Computed values

Q: What does PBEsol on HSE06 geometries give for In on Si's site next to interstitial Si in diamond cubic Si [Fd-3m] (charge 0, spin 1/2, about Cs symmetry, nucleus: In with 5 Si at 2.44 to 2.79 Å, part of the defect, 2.52 Å from the atom with the most spin) (remark: probably depends on the cell's size)?
A: The Voronoi spin population of the atom is 0.026 electrons.